First-principles data

r2SCAN+rVV10 run on YZnAsO [P4/nmm] finished: calculated density = 6.00 g cm⁻³, E_hull (compound itself excluded from the hull) = -39 meV atom⁻¹, cohesion energy = 5.05 eV atom⁻¹
r2SCAN run on Ti2MnFe3 [P63/mmc] finished: calculated density = 6.51 g cm⁻³, E_hull (compound itself excluded from the hull) = 11 meV atom⁻¹, cohesion energy = 4.61 eV atom⁻¹, density of states at the Fermi energy = 0.47 per eV per atom